Calculated properties

1. 2H-aluminum nitride, S replacing N next to interstitial N, charge 0, atom: Al with 4 N at 1.86 to 2.31 Å and 1 S at 2.14 Å, 2.1 Å from the defect: HSE06 ΔSCF on r2SCAN geometries (remark: such values missed their lab check, which had only other elements) core-level Al 2p binding-energy shift (relative to the perfect crystal) 0.20 eV
2. α-aluminum oxide in R-3c, No. 167, interstitial N, charge -1, atom: Al with 5 O at 1.86 to 2.04 Å and 1 N at 1.89 Å, 1.9 Å from the defect: r2SCAN ΔSCF (remark: such values missed their lab check, which had only other elements) core-level Al 2p binding-energy shift (relative to the perfect crystal) -0.93 eV, initial-state part of the Al 2p shift (relative to the perfect crystal) -0.81 eV, final-state (screening) part of the Al 2p shift (relative to the perfect crystal) -0.12 eV